First-principles data

Within evGW0@PBEsol, Rh2O3(II)-type In2O3 is found to have a calculated band gap of 1.91 eV. Measurements on In2O3 (Ia-3) find a band gap of 2.8 eV (indirect).
CuAl2-type Ta2Ni (+2% biaxial strain parallel to (100)) was studied in HSE06, where its calculated band gap equals 0.00 eV. Experiment gives unstrained Ta2Ni (C16, I4/mcm) a band gap of 0 eV (a metal, no gap).
RbAu in Fm-3m was studied in GLLB-SC, where its calculated band gap equals 5.44 eV.
Within HSE12s, HfZrCo2Zn in Imm2 is found to have a calculated band gap of 0.00 eV.
VMoNbS6 in Cm (+2% biaxial strain in the (001) plane, other dimensions held) was studied in MGGAC, where its calculated band gap equals 0.00 eV.
LiNaNb2S6 in Pmm2 was studied in HSE06, where its calculated band gap equals 0.98 eV.
Within HSE12s, ordered ScSe0.5Te0.5 in C2/m is found to have a calculated band gap of 0.00 eV.
ordered In0.875Al0.125P in R3m (cell parameters taken from In7AlAs8) was studied in PBE0-1/3, where its calculated band gap equals 2.02 eV.
Ni2P in P-62m was studied in HISS, where its calculated band gap equals 0.00 eV. In experiments on it, the band gap is 0 eV (metallic, no gap).
Within GW (G₀W₀@r2SCAN), Sc8Se7S5 in C2 is found to have a calculated band gap of 2.05 eV.
KGeO6I in P312 (under uniaxial strain of +2.4% in the [1-100] direction) was studied in HSE06, where its calculated band gap equals 4.62 eV.
TiFeNiAl in F-43m (+3% biaxial strain parallel to (001)) was studied in PBEsol, where its calculated band gap equals 0.00 eV.